DFT results

r²SCAN run on hexagonal CaCuSb in P63/mmc, hexagonal, (0001) face finished: work function Φ = 1.39 eV
r²SCAN+rVV10 run on tetragonal AgIn7Te4Se16 in I-4, tetragonal finished: net magnetization = 0.07 Bohr magnetons per atom
r²SCAN+U run on triclinic MgCdZnMnTi4O12 in P1, triclinic finished: mass density = 4.92 g/cm3, decomposition energy (negative if stable) = 13 meV per atom
r²SCAN+rVV10 run on tetragonal ordered Mg0.25Hg0.25Cd0.5Se in I-42m, tetragonal, (102) face finished: surface energy γ = 0.47 J/m2
r²SCAN run on cubic Ra2HoBiO6 in Fm-3m, cubic, elements: metals finished: lowest E_f (antisite pair) = 1.86 eV
r²SCAN+D4 run on monoclinic titanium tritelluride (TiTe3) in P21/m, monoclinic finished: K0 = 32 GPa
GW (G0W0 from r²SCAN) run on monoclinic beryllium diphosphide (BeP2) in C2/c, monoclinic, start: r²SCAN finished: theoretical energy gap = 1.79 eV
r²SCAN run on TmCuS2 in Pnma finished: K0 = 81 GPa
the study of doping limits (r²SCAN+rVV10, against HSE06's band edges) run on monoclinic Ga2Se5 in C2/m, monoclinic finished: n-type dopability limit below the conduction-band minimum (CBM) = 0.81 eV, p-type doping limit above the VBM = 0.32 eV
r²SCANh run on monoclinic LuBi3Nb12O36 in Cm, monoclinic finished: theoretical energy gap = 3.45 eV
r²SCAN run on monoclinic CaLaCrMoO6 in Pc, monoclinic finished: mass density = 5.92 g/cm3, decomposition energy (negative if stable) = 45 meV per atom, cohesive energy per atom = 6.09 eV per atom
r²SCAN run on BaAgBi in P63/mmc, (10-12) surface finished: surface energy γ = 0.56 J/m2
r²SCAN run on Cu5Ge2Se7 in C2, (102) surface finished: surface energy γ = 0.44 J/m2
r²SCAN run on orthorhombic YPt2Ge in Pnma, orthorhombic finished: net magnetization = 0.00 Bohr magnetons per atom
r²SCAN run on hexagonal Sr3PbI8 in P63mc, hexagonal, (10-10) face finished: ionization potential = 6.52 eV
r²SCAN run on Sc3AsTe2 in R-3m, (01-12) surface finished: r2SCAN E_ads(NH3, molecular) = -1.15 eV
r²SCAN run on tetragonal ZrRhCu2 in I4/mmm, tetragonal finished: ΔHf = -0.44 eV per atom
DD-RSH-CAM with spin-orbit coupling run on γ-calcium orthogermanate finished: theoretical lowest direct band-to-band transition energy minus band gap in DD-RSH-CAM = 0.06 eV
r²SCAN+rVV10 run on trigonal Eu2H3I in P-3m1, trigonal finished: mass density = 6.66 g/cm3, decomposition energy (negative if stable) = -5 meV per atom, cohesive energy per atom = 3.24 eV per atom
r²SCAN run on monoclinic Sr2RhHfO6 in P21/c, monoclinic finished: largest atom-resolved magnetic moment = 0.50 Bohr magnetons, saturation magnetic polarisation Js = 0.09 T, magnitude of the spin polarisation P at the Fermi energy = 100 %, magnetic energy difference ΔE = E_other − EFM (lowest-energy other order) = 23 meV per magnetic atom
r²SCAN run on tetragonal PrFeGe3 in I4mm, tetragonal, (213) face finished: surface energy γ = 1.09 J/m2
r²SCAN, against HSE06's band edges run on cubic ordered In0.25Al0.75P in P-43m, cubic, beryllium-for-aluminum substitution (Be_{Al}) finished: depth ΔE of the deepest defect level from the closer of Ec and Ev = 0.17 eV, acceptor transition level relative to the valence band maximum = 0.17 eV
r²SCAN run on tetragonal Ba2InO3Br in P4/nmm, tetragonal finished: ΔHf = -2.49 eV per atom
r²SCAN run on tetragonal Li3Ba2MgSb4 in P-4m2, tetragonal, (102) face finished: surface energy γ = 0.60 J/m2